DFT results

LAK on r²SCAN geometries gives an O atom (bonded to 2 In and 1 Zn at 1.98 to 2.14 Å) in InGaZnO4 in the amorphous phase (quenched sample no. 1, free of defects) (remark: such values missed their lab check; a learned potential made the glass) a quadrupole coupling C_Q of ¹⁷O of 3.42 MHz.